Computed values

With mBEEF, we obtain for BaIrGeO6 (P312) (remark: not the ground state) a ΔH_f of -1.73 eV per atom.

With BLYP, we obtain for Ti₄TaV₃Mn₂ (Amm2, no. 38) (remark: doubtful: it includes the strain energy of another functional's geometry) a ΔH_f of -0.04 eV per atom.